Compound	System	Method	Remark	Result
H-terminated Si(100)-(2×1) with one H per dimer atom	reaction Si-H* + SiH4 → Si-SiH3* + H2 (ligand exchange on a hydrogen-ended surface), simulation cell of area 1.18 nm²	transition-state theory on HSE06-D3(BJ)//r2SCAN+rVV10	not checked against measurements	log10 of the rate constant of crossing the barrier in s⁻¹ (from the adsorbed state, 300 °C) -9.5; log10 of the rate constant of crossing the barrier in s⁻¹ (from the adsorbed state, 400 °C) -6.4
otherwise clean Si(001)-(2×1) with one subsurface Ge atom directly below the reaction site	reaction SiH2Cl* → SiH2* + Cl* (decomposition of an adsorbed fragment; the group's Cl moves to a surface Si atom that is three or more bonds from its site, and its Si atom bonds to a surface Si atom that is two bonds from its site) at the two atoms of one dimer (Si-SiH2Cl and Si-Cl), surface supercell of 2.36 nm²	transition-state theory on HSE06-D3(BJ)//r2SCAN+rVV10	r2SCAN+rVV10 missed its lab check on barriers; a state with two lone dangling bonds may have a lower, spin-polarized form	log10 of the rate constant of crossing the barrier in s⁻¹ (400 °C) 7.2; log10 of the rate constant of crossing the barrier in s⁻¹ (600 °C) 8.3; log10 of the rate constant of crossing the barrier in s⁻¹ (800 °C) 9.0; log10 of the rate constant of crossing the barrier in s⁻¹ (1000 °C) 9.4
amorphous SiO2 slab terminated with OH at an areal density of 4.1 nm⁻²	etch step (*O)2SiF2 + HF(g) + MeOH(g) → (*O)SiF3 + *OH + CH3OH(g) (HF breaking the Si-O back bond, with MeOH as the proton's relay; once the site has reacted with 1 HF), fourfold-coordinated Si, initially 1.57/1.58 Å from its F neighbors and 1.60/1.61 Å from its O neighbors, 1.61 Å bond dissociates, 1.45 nm² simulation cell	transition-state theory on r2SCAN+rVV10	this method missed its lab check on barriers; a higher saddle may lie on the way; one patch of a glass that a learned potential made; one site of one small amorphous model; the products lie above the transition state; the surface is metastable, as it has a lower form	log10 of the rate constant of crossing the barrier in s⁻¹ (from the adsorbed state, 25 °C) 2.3; log10 of the rate constant of crossing the barrier in s⁻¹ (from the adsorbed state, 250 °C) 6.3; log10 of the rate constant of crossing the barrier in s⁻¹ (from the adsorbed state, 600 °C) 8.4